DFT results

We ran r²SCAN on Nb5Pt4Cu (P4/mmm) and found that its reflectance at 450 nm is 55 %, its reflectance at 550 nm is 61 %, its reflectance at 633 nm is 63 % and its reflectance at 650 nm is 64 %.
We ran r²SCAN on Ti6IrAu (Pm-3) and found that its reflectance at 450 nm is 48 %, its reflectance at 550 nm is 60 %, its reflectance at 633 nm is 65 % and its reflectance at 650 nm is 66 %.
We ran r²SCAN on YMg2ZnSn2 (Pmc21) and found that its reflectance at 450 nm is 63 %, its reflectance at 550 nm is 57 %, its reflectance at 633 nm is 56 % and its reflectance at 650 nm is 56 %.
We ran r²SCAN on Zr3Cu4Sn2 (P-62m) and found that its reflectance at 450 nm is 48 %, its reflectance at 550 nm is 51 %, its reflectance at 633 nm is 53 % and its reflectance at 650 nm is 53 %.
When ScMgZr2 (P4/mmm) is calculated with r²SCAN, the reflectance at 450 nm is 55 %, the reflectance at 550 nm is 60 %, the reflectance at 633 nm is 58 % and the reflectance at 650 nm is 57 %.
We ran r²SCAN on Ca4MgAl2 (R-3m) and found that its reflectance at 450 nm is 56 %, its reflectance at 550 nm is 46 %, its reflectance at 633 nm is 42 % and its reflectance at 650 nm is 43 %.
When Ru2ZrIn (P4/mmm) is calculated with r²SCAN, the reflectance at 450 nm is 47 %, the reflectance at 550 nm is 48 %, the reflectance at 633 nm is 47 % and the reflectance at 650 nm is 46 %.
We ran r²SCAN on CaZrAs2 (R-3m) and found that its reflectance at 450 nm is 27 %, its reflectance at 550 nm is 38 %, its reflectance at 633 nm is 48 % and its reflectance at 650 nm is 47 %.